Compound	Case	Theory	Remark	Result
SiH₃F* dissociation to SiH₃* + F* on the Ti₅Si₃(0001) surface exposing both Si and Ti	-	rev-vdW-DF2	the program warned about an electronic state; it probably has a faster way to split	stretched F-Si bond length in the TS geometry (bond breaking) 2.13 angstrom; ν‡ (magnitude of the imaginary frequency, fixed slab) 166 cm^-1; net charge on the adsorbate at the saddle point (Bader partitioning) -1.16 e; ΔE_ZPE‡ for the forward reaction -0.04 eV
In DB (neighbors: 2 P, 1 O) near the Al₂O₃/InP(001) interface (In-terminated InP)	0.5 Å into the InP from interface 1, the upper cation-terminated (001) face of InP against Al2O3, total charge 0, reaction: In• + HCl → In-Cl + H	HSE06	one path at one site in one model; the released atom ends up bonded, not free; not checked against measurements	energy change from the isolated neutral dangling bond and gaseous HCl to the initial state 0.06 eV